With PBEsol (partly with r2SCAN force constants) + T-matrix and Boltzmann transport, we obtain for Te on As's site in zinc-blende GaAs (space group F-43m) (charge +1, no free-carrier scattering, 1e20 defects/cm³) (remark: the same calculation in r2SCAN missed its lab check on dopants that give free carriers; the defect's scattering is probably a little low) an average phonon-defect scattering rate at 0.5 THz due to force-constant changes only of 0.0048 ns⁻¹, an average phonon-defect scattering rate at 1 THz due to force-constant changes only of 0.12 ns⁻¹, an average phonon-defect scattering rate at 1.5 THz due to force-constant changes only of 2.1 ns⁻¹, an average phonon-defect scattering rate at 2 THz due to force-constant changes only of 13 ns⁻¹, an average phonon-defect scattering rate at 3 THz due to force-constant changes only of 7.8 ns⁻¹ and an average phonon-defect scattering rate at 4 THz due to force-constant changes only of 2.0 ns⁻¹.
With RPBE on rescaled rev-vdW-DF2 geometries, we obtain for Ga in place of one Nb atom 0.7 Å below the Si-terminated NbSi2(10-12) surface (remark: the same calculation in rev-vdW-DF2 missed its lab check on pure metals) a substitutional impurity formation energy (μ_Ga set by gaseous GaH3 minus 3/2 H2, μ_Nb by bulk solid Nb) of 0.36 eV and a segregation energy relative to the equivalent site 4.1 Å below the surface (negative if this site is favored) of -2.28 eV.
With r2SCAN+rVV10, we obtain for an inhibitor layer of acetone (bound by acetone → C3H5O* + ½ H2) on bare Cu(111) (1.48 nm² cell, 0.7 molecules per nm²) a mean d(C-Cu) of the bonds to the surface of 2.25 Å, a mean d(O-Cu) of the bonds to the surface of 2.09 Å, an average total Bader charge of the largest chemisorbed fragment of a molecule of -0.54 e and a supercell dipole moment change from the uninhibited surface, positive when the positive end points to the vacuum of 0.42 e Å.
With rev-vdW-DF2, we obtain for the coherent Re/TiC(100) film-substrate system, with Re strained to the bare substrate (remark: the same calculation in r2SCAN+rVV10 missed its lab check on wetting) an incremental formation energy per atom of layer 1 vs. unstrained bulk metal (negative values indicate wetting) of 1.75 eV, a ΔEf (ML 2) per atom vs. unstrained bulk metal of -0.93 eV, a ΔEf (ML 3) per atom vs. unstrained bulk metal of 0.76 eV, a surface energy change Δγ at 1 ML, with the film metal referenced to its bulk of 3.00 J/m2 and an Eb per atom at 1 ML vs. free atoms (positive = bound) of 6.33 eV.
With PBEsol on r2SCAN+rVV10 geometries, we obtain for a free-standing (011) film of 8 cation layers cut from polar orthorhombic (Pca21) ZrO2 (polar axis c, with 3 NH3 taken up on each face per 38 Å² cell) (remark: not checked against measurements; includes the effect of the field from its faces' net charge; it may have no barrier to the lower form; rough, as the bare film leaves this phase; only metastable) a ΔE_ads per NH3 vs. the bare slab (exothermic if negative) of -0.631 eV.
With HSE06-D3(BJ)//r2SCAN+rVV10, we obtain for the reaction O-SiH2(NEt2)* + NH3 → O-SiH2(NH2)* + HNEt2 (co-reactant's ligand exchange; following O-H* + SiH2(NEt2)2 → O-SiH2(NEt2)* + HNEt2; the grafted Si is bonded to one O of the surface) on α-cristobalite SiO2(101) with 4.9 single Si-OH groups per nm² (surface cell area 1.63 nm²) (remark: not checked against measurements) an adsorption energy prior to reaction, negative for binding of -0.55 eV, a reaction energy from separated reactants to separated products of 0.08 eV, a reaction energy from separated reactants to separated products, best site found of -0.01 eV, a pre-desorption reaction energy, from separated reactants to adsorbed products of -0.43 eV and a desorption energy of the gaseous product of 0.51 eV.
Calculations on gaseous NbI5 (10 Pa partial pressure, N2 buffer gas at 100 Pa) with ωB97M-V//PBE0-D3(BJ) (remark: not checked against measurements) yield a log10 of the fraction of formula units in monomeric form at equilibrium at 100 °C of 0.0, a log10 of the fraction of formula units in monomeric form at equilibrium at 200 °C of 0.0, a log10 of the fraction of formula units in monomeric form at equilibrium at 300 °C of 0.0 and a log10 of the fraction of formula units in monomeric form at equilibrium at 400 °C of 0.0.
With PBE0-D3(BJ)//ωB97X-D3(BJ), we obtain for the gas-phase electron-impact dissociative ionization Zr(SiH3)Cl3 + e⁻ → Zr(SiH3)Cl2⁺ (rearranged) + Cl + 2e⁻ (remark: not checked against measurements) a thermochemical threshold Eth(0 K) of 12.13 eV.
Calculations on the gas-phase dissociative ionization e⁻ + iPrNH2 → iPr⁺ + NH2 + 2 e⁻ (parent molecule: isopropylamine) with B2GP-PLYP-D3(BJ)//ωB97X-D3(BJ) (remark: this method's mean absolute error is over its lab check's limit) yield a thermochemical threshold Eth(0 K) of 10.83 eV.
Calculations on Ga_Ge in orthorhombic germanium selenide with DD-RSH-CAM (remark: a charge may not be stable; this method missed its lab check) yield an E(0/+1) - E_VBM of 0.38 eV, an E_CBM - E(0/+1) of 0.91 eV, an E(-1/0) - E_VBM of 0.44 eV and an E_CBM - E(-1/0) of 0.84 eV.
With r2SCAN with semicore states, we obtain for a Zn atom (bonded to 5 O at 1.96 to 2.32 Å) in amorphous ternary oxide containing indium and zinc in a mole ratio of 1 to 2 (defect-free quenched configuration #1) (remark: such values missed their lab check; a learned potential made the glass) a QCC C_Q for Zn-67 of -20.3 MHz.
Calculations on the etch step O2(g) → 2 O (each on 3 W) (O2 breaking its O-O bond) on clean W(110) slab (surface unit cell of 1.13 nm²) with r2SCAN+rVV10 (remark: not checked against measurements; no saddle was found; the barrier from the intact adsorbed state is unknown) yield a forward activation energy, relative to the initial state (IS) of 0.00 eV.
With optB86b-vdW, we obtain for a van der Waals stack of two oppositely oriented HfS2 monolayers in the AbC AcB arrangement (bottom-up stacking notation, uppercase anions) (remark: not checked against measurements) a VB edge position relative to E_vac on the upper side of -6.423 eV and a CBM energy referenced to the top-surface vacuum level of -5.308 eV.
Calculations on pyridine adsorbed on bare monoclinic HfO2(001) (not dissociated, surface concentration 0.95E14 cm-2) with ωB97M-V//r2SCAN+rVV10 (remark: the surface is metastable, as it has a lower form; a bond of the surface opens) yield an adsorption energy (negative if bound) of -2.18 eV.
With RPBE//rev-vdW-DF2, we obtain for the reaction AlH3(N(CH3)3)* → AlH2(N(CH3)3)* + H* on Al-terminated θ-CuAl2(001) precovered with 15.7 Al per nm² (1.46 nm² cell) an intrinsic activation energy of the surface step, from the adsorbed reactant of 0.27 eV, an energy of the activated complex relative to the reactant in the gas phase of -0.13 eV and an ETS(covered) − ETS(clean), both relative to the gas phase of 0.26 eV.
Calculations on gaseous GeMe2Cl2⁺ (doublet, cation of: dichlorodimethylgermane) with ωB97X-D3(BJ) yield a Ge Hirshfeld charge of 0.53 e, a least positive Hirshfeld (stockholder) charge on one coordinated methyl group of 0.14 e, a most positive Hirshfeld partial charge among the CH3 ligands of 0.31 e, a q_Hirshfeld per Cl atom of 0.01 e, a Hirshfeld spin population on the Ge atom of 0.15 and a minimum Hirshfeld spin population of an individual coordinated methyl group of 0.07.
With transition-state theory with Eckart tunneling on r2SCAN-D4//ωB97X-D3(BJ) (ωB97X-V for some structures), we obtain for the gas-phase reaction MoCl5 + SiH3NHSiH3 → Mo(N(SiH3)2)Cl4 + HCl (second reactant: a molecular model of an imide bridge; surface modeled: silicon nitride) (remark: not checked against measurements) a common logarithm of the high-pressure limiting rate coefficient in cm³ molecule⁻¹ s⁻¹ at 100 °C of -20.0, a common logarithm of the high-pressure limiting rate coefficient in cm³ molecule⁻¹ s⁻¹ at 200 °C of -19.2, a common logarithm of the high-pressure limiting rate coefficient in cm³ molecule⁻¹ s⁻¹ at 300 °C of -18.6 and a common logarithm of the high-pressure limiting rate coefficient in cm³ molecule⁻¹ s⁻¹ at 400 °C of -18.1.
With r2SCAN+rVV10, we obtain for a 4-atom Sn cluster on hydroxylated α-Al2O3(0001), with 15.3 bridging OH per nm² (unreacted with the surface) (remark: this method missed its lab check; may include a change of the surface itself; the flat form isn't level) an energy of the heaped or upright form less the flat-lying form of -0.09 eV.
With r2SCAN on HSE06 geometries, we obtain for Al on Ti's site next to a vacancy of O in rutile TiO2 (space group P42/mnm) (charge +2, spin 1/2, about C1 symmetry, nucleus: Ti with 6 O at 1.87 to 2.18 Å, 2.18 Å from the atom with the most spin) a CQ(⁴⁷Ti) of -23.5 MHz and a net spin within the atom's Voronoi cell of -0.019 electrons.
Calculations on V_O in monoclinic gallium oxide (O site, CN = 3 (Ga), d_avg = 1.87 Å, M = 1 μB (q = +1), 0 μB (q = 0), metastable at q = +1) with HISS + one-dimensional multiphonon theory with HSE06 coupling (remark: one charge is never the lowest (negative U); the host also self-traps holes; such values missed their lab check badly, and real capture can be far faster) yield a direct MPE hole capture cross section at room temperature (initial charge 0) of 4.9e-19 cm².
Calculations on the gas-phase reaction Ga(NH2) → Ga + NH2 with a collision-limit estimate on r2SCAN-D4//PBE0-D3(BJ) (remark: not checked against measurements) yield an upper bound on log10(k∞/s⁻¹) at 200 °C of -22.6, an upper bound on log10(k∞/s⁻¹) at 300 °C of -15.9 and an upper bound on log10(k∞/s⁻¹) at 400 °C of -11.2.
Calculations on the etch step (*Cl)(*O)2ZnCl → the surface without it + ZnCl2(g) (ZnCl2 leaving; once the site has reacted with 2 HCl) on amorphous InGaZnO4 with an unpassivated surface (surface unit cell of 1.16 nm²) with rev-vdW-DF2//r2SCAN+rVV10 (remark: not checked against measurements; one patch of a glass that a learned potential made; other bonds change too; the products lie above the transition state; the saddle covers only part of the step) yield an effective barrier including desorption, defined as the largest rise from any state to a later state of 1.68 eV.
Calculations on the gas-phase dissociative electron attachment e⁻ + CH2=CHCN → C2H3⁻ + CN (parent molecule: acrylonitrile) with ωB97M-V//ωB97X-D3(BJ) (remark: not checked against measurements) yield a thermochemical threshold Eth(0 K) of 5.21 eV.
Calculations on an O atom (bonded to 1 Ga and 2 Zn; 2.81 Å from the defect) at an O vacancy (charge +2; the missing O was bonded to 2 Ga and 2 Zn; nearest metals Zn at 1.6 Å, Zn at 2.1 Å, Ga at 2.4 Å, Ga at 2.9 Å and Zn at 3.1 Å) in amorphous ternary oxide containing gallium and zinc in a mole ratio of 1 to 2 with HSE06 on r2SCAN geometries (remark: such values missed their lab check; a learned potential made the glass; includes a lasting rearrangement of the glass) yield a ¹⁷O quadrupole coupling constant (C_Q) of 3.73 MHz.
With detailed balance with unit sticking on optB88-vdW//rev-vdW-DF2, we obtain for the HCl–MoSi2(110) adsorption system (tetragonal substrate, molybdenum/silicon surface termination) (remark: the same calculation in rev-vdW-DF2 missed its lab check on binding energies; some starts fell apart, so it may be short-lived) a desorption rate constant at 200 °C, log10(k/s⁻¹) of 9.5, a desorption rate constant at 300 °C, log10(k/s⁻¹) of 10.3 and a desorption rate constant at 400 °C, log10(k/s⁻¹) of 10.9.
Calculations on a Cl atom (bonded to 3 Mo of the surface; one of 3 alike) of reacted MoOCl4 (split into ClMoO (on Mo) and 3 × Cl (on Mo)) on bare Mo(110) slab (adsorption density 0.89 nm⁻²) with PBEsol ΔSCF on r2SCAN+rVV10 geometries (remark: not checked against measurements; other products may be lower) yield a Cl 2p3/2 binding energy shift relative to Cl bonded to Mo in gas-phase MoOCl4 (work function of the adsorbate-free surface added) of -1.68 eV.
With HSE06 hybrid DFT, we obtain for Ru_Al in monoclinic YAl3N4 (space group Cm) (chemically ordered alloy, 2a site, 4 N neighbors, mean bond length 1.95 Å, elemental reservoirs) (remark: a hybrid suits this metal reservoir poorly; not checked against measurements) a formation energy for EF in the middle of the band gap of 4.89 eV, a lowest-formation-energy charge state at midgap of 1 e, a charge-state +3 formation energy (EF at the VB maximum) of 1.78 eV, a charge-state +2 formation energy (EF at the VB maximum) of 2.15 eV, a charge-state +1 formation energy (EF at the VB maximum) of 3.02 eV and a charge-state 0 formation energy (EF at the VB maximum) of 4.94 eV.
Calculations on the gas-phase oxidative addition Ir(EtCp) + Si2H6 → Ir(EtCp)(SiH3)2 with ωB97X-D3(BJ) yield a q_Hirshfeld(Ir) in the first reactant of 0.04 e, a length of the reacting Si–Si bond in the second reactant of 2.33 Å, a Mayer bond order of the reacting Si–Si bond in the second reactant of 0.95 and a net atomic charge of the reacting Si in reactant 2 by Hirshfeld partitioning of 0.2 e.
With RPBE//rev-vdW-DF2, we obtain for the decomposition of SiF2N(CH3)2* into N(CH3)2* + SiF2* on the Si-terminated (021) facet of TiSi2 in the C49 structure (cell axes a < c < b) an intrinsic activation energy of the surface step, from the adsorbed reactant of 0.43 eV.
With transition-state theory on optB88-vdW//r2SCAN+rVV10 (no better than guessing on published processes), we obtain for the initial uptake of MoCl5 after the inhibitor butyl(dimethylamino)dimethylsilane (100 Pa; a layer with a one-molecule gap in each cell wherever it stays) on uncovered Mo(110) vs. NH2/NH-terminated amorphous Si3N4 (4.3 and 4.3 per nm² respectively) (at 10 Pa precursor) (remark: r2SCAN+rVV10 missed its lab check on sticking probabilities; first steps on ideal surfaces, not a film's selectivity; one patch of a glass that a learned potential made; the slab has a lower form; this approach missed its lab check on selectivity; uptake on Mo(110) is rough; uptake on Si3N4 may be too high) a log10 of the uptake selectivity for Mo(110) over Si3N4 (ratio of rates) at 250 °C of 0.0, a log10 of the uptake selectivity for Mo(110) over Si3N4 (ratio of rates) at 400 °C of 0.0 and a log10 of the uptake selectivity for Mo(110) over Si3N4 (ratio of rates) at 550 °C of 0.4.
Calculations on the gas-phase dissociative electron attachment e⁻ + Hf(SiH3)(OMe)3 → Hf(SiH3)(OMe)2 + OCH3⁻ with r2SCAN-D4//ωB97X-D3(BJ) (remark: not checked against measurements) yield a thermochemical threshold Eth(0 K) of 3.85 eV.
With transition-state theory on rev-vdW-DF2//r2SCAN+rVV10, we obtain for the reaction Ru(dmpd)2 → C14H21Ru* + H* (by C-H scission; Ru(dmpd)2 = bis(2,4-dimethylpentadienyl)ruthenium) on amorphous WO3 slab with a surface OH density of 4.1 per nm², modeling the native oxide on tungsten (supercell area 1.46 nm², p_gas = 10 Pa) (remark: this method missed its lab check on sticking probabilities; a higher saddle may lie on the way; an unconfirmed saddle; an upper limit; one patch of a glass that a learned potential made; with estimated vibrations) a log10 of the first-order rate constant for reaction of the adsorbed species, in s⁻¹, at 250 °C of -4.3.